{"compound": "HfPt₂Se₄S₂", "space_group": "P1", "method": "rev-vdW-DF2", "density [g/cm³]": 8.070, "mean distance to the nearest neighbour [Å]": 2.487, "mean distance from S to its 3 nearest neighbours [Å]": 2.464}
{"compound": "Mg₃YScCo₂", "space_group": "C2/m", "method": "r2SCAN meta-GGA", "density [g/cm³]": 3.792, "mean distance to the nearest neighbour [Å]": 2.668, "lattice constant a [Å]": 7.258, "lattice constant b [Å]": 7.479, "lattice constant c [Å]": 10.63, "β of the conventional cell [°]": 99.84}
{"compound": "HfAg8", "space_group": "I4/mmm", "method": "r2SCAN meta-GGA", "density [g/cm³]": 10.85, "mean distance to the nearest neighbour [Å]": 2.905, "lattice constant a [Å]": 8.899, "lattice constant c [Å]": 4.026, "mean distance from Ag to its 12 nearest neighbours [Å]": 2.927}
{"compound": "BaNi₂Zn₃", "space_group": "Cmcm", "method": "r2SCAN meta-GGA", "density [g/cm³]": 7.030, "mean distance to the nearest neighbour [Å]": 2.588, "lattice constant a [Å]": 10.50, "lattice constant b [Å]": 7.853, "lattice constant c [Å]": 5.167, "mean distance from Ba to its 21 nearest neighbours [Å]": 3.514}
{"compound": "ordered TaSe₀.₂₅S₁.₇₅", "space_group": "Pm", "method": "r2SCAN+D3(BJ)", "density [g/cm³]": 7.234, "mean distance to the nearest neighbour [Å]": 2.470, "lattice constant a [Å]": 5.823, "lattice constant b [Å]": 3.361, "lattice constant c [Å]": 12.20, "β of the conventional cell [°]": 99.08}
{"compound": "TaTi₃Co₁₂", "space_group": "Immm", "method": "GGA-PBEsol", "density [g/cm³]": 9.368, "mean distance to the nearest neighbour [Å]": 2.501, "lattice constant a [Å]": 5.036, "lattice constant b [Å]": 7.212, "lattice constant c [Å]": 10.07, "mean distance from Ti to its 12 nearest neighbours [Å]": 2.523}
{"compound": "CsKCd₂SbAs", "space_group": "P1", "method": "HSE06 hybrid DFT", "density [g/cm³]": 4.953, "mean distance to the nearest neighbour [Å]": 3.092, "lattice constant a [Å]": 9.507, "lattice constant b [Å]": 9.508, "lattice constant c [Å]": 10.00, "mean distance from K to its 8 nearest neighbours [Å]": 3.570}
{"compound": "Cd₂Zn₄S₂TeSe₃", "space_group": "Cm", "method": "HSE06 hybrid DFT", "density [g/cm³]": 5.099, "mean distance to the nearest neighbour [Å]": 2.448, "lattice constant a [Å]": 21.42, "lattice constant b [Å]": 4.128, "lattice constant c [Å]": 7.146, "β of the conventional cell [°]": 109.5}